DFT results

Crystal & Space group & System & Method & Remark & Substitutional energy [eV] \\
\hline
Hf$_4$RhAu & P4/mmm, no. 123 & $\mathrm{Y_{Hf}}$ defect (13-fold site), 1 in 16 & r2SCAN+SOC & doubtful: it includes the strain energy of another functional's geometry & 0.9 \\
cubic SrTiO$_3$ & Pm$\bar{3}$m, no. 221 & $\mathrm{La_{Sr}}$ defect, 1 in 8 & DFT (PBEsol) & doubtful & -1.2 \\
TiAl7 & C2/m & Ta substituting for Ti, 1 in 9 & DFT (r2SCAN) & - & 0.2 \\
CdZn5S3Se3 & Cm & Al substituting for Zn (site 3 of 5), 1 in 15 & PBEsol+D3(BJ) & doubtful: it includes the strain energy of another functional's geometry & 0.8 \\
YSc$_6$N$_7$ & Immm, no. 71 & $\mathrm{S_{N}}$ defect (site 4 of 4), 1 in 14 & DFT (r2SCAN) & - & 0.7 \\
NiAs-type TiSe & P63/mmc & V substituting for Ti, 1 in 18 & SOGGA11 & - & 1.1 \\
In$_2$GaAlTe$_4$ & I$\bar{4}$2m, no. 121 & $\mathrm{Cd_{In}}$ defect, 1 in 8 & optB88-vdW & doubtful: the cell's symmetry or starting geometry may have kept it from a lower structure & 0.6 \\
stannite-type Cu$_2$MnGeSe$_4$ & - & $\mathrm{Ag_{Cu}}$ defect, 1 in 8 & DFT (r2SCAN) & doubtful: it includes the strain energy of another functional's geometry & 0.3 \\
NbS & P3m1, no. 156 & $\mathrm{Ga_{Nb}}$ defect, 1 in 18 & r2SCAN+rVV10 & - & 2.4 \\
Ga$_7$N$_2$P$_2$As$_3$ & P1, no. 1 & $\mathrm{C_{N}}$ defect (site 2 of 2), 1 in 4 & DFT (PBEsol) & doubtful & 1.7 \\
Mg$_3$V$_2$O$_8$ & Cmce, no. 64 & $\mathrm{S_{O}}$ defect (site 1 of 3), 1 in 16 & DFT (r2SCAN) & - & 4.2 \\
FrAt & Pm$\bar{3}$m, no. 221 & $\mathrm{I_{At}}$ defect, 1 in 16 & hybrid DFT (HSE06) & - & 0.2 \\
Ga$_2$Al$_4$N$_3$As$_3$ & P3m1, no. 156 & $\mathrm{Si_{Al}}$ defect (next to 4 As), 1 in 12 & DFT (PBEsol) & - & 0.7 \\
Zr3C2S & P63/mmc & N substituting for C, 1 in 16 & SevenNet-0 (machine-learned potential) & - & -1.4 \\
Sn3Ge6Si & Cm & Sb substituting for Ge (site 2 of 6), 1 in 18 & hybrid DFT (HSE06) & - & 0.8 \\
Hf$_5$FeSb$_2$ & C2/c, no. 15 & $\mathrm{Zn_{Fe}}$ defect, 1 in 4 & PET-OMat-S (machine-learned potential) & - & 0.3 \\